| Compound | Space group | Case | Method | Remark | Result |
|---|---|---|---|---|---|
| Ti2TlC MAX phase | - | - | DFT-r2SCAN | - | Fermi-level density of states g(EF) in the presence of SOC 0.30 per eV per atom |
| 2H-tungsten diselenide | No. 194 | vacancy-vacancy pair (Va_{Se}–Va_{W}) | DFT-HSE06 | v_Se–v_W(-3) may not be converged | complex binding energy (energy released on pairing) for n-type limit, EF = Ec 1.53 eV |
| CuBSeS | Cc | - | DFT-r2SCAN | - | mean atomic volume 15 Å3/atom |
| InGaZnO4 | P2/m | Si on Ga's site next to interstitial F, an ordered alloy | DFT-HSE06 | Si_Ga–F_i(0) can rearrange into a lower defect; Si_Ga–F_i can rearrange into a lower defect; shallow levels aren't counted | min. stable charge state 0 e |
| wurtzite GaN | P63mc | Li on Ga's site next to Si on Ga's site | DFT-HSE06 | shallow levels aren't counted | highest stable charge state 1 e; min. stable charge state -1 e |
| Sr2CuMnO3S | No. 129 | dilute fluorine substitutional on oxygen (F_{O}) | DFT-r2SCAN | with a chemical potential of -2.58 eV for the replaced atom | solution energy referenced to the solute's elemental chemical potential -4.31 eV |
| KC6O3NH2Cl2 (001) | No. 2 | Cl-terminated, with H beneath, from the bulk band edges | r2SCAN+rVV10 | - | ionization energy 5.6 eV |
| Na(H3PO4)(HSO4) | P21 | (10-1) surface, ending in NaHO over O, from the bulk band edges | DFT-HSE06 | - | electron affinity 0.8 eV |